Computed values

According to r2SCAN on HSE06 geometries, copper incorporated on the zinc sublattice complexed with indium incorporated on the zinc sublattice in wurtzite zinc oxide [No. 186] (charge +1, spin 1/2, about C1 symmetry, nucleus: Cu with 4 O at 1.91 to 2.14 Å, part of the defect and with the most spin) (remark: transition-metal guests' couplings missed their lab check; much of the isotropic part may be the PAW potential's error; the orbital term is left out, and may be large) has an isotropic ⁶³Cu hyperfine coupling a of -190 MHz.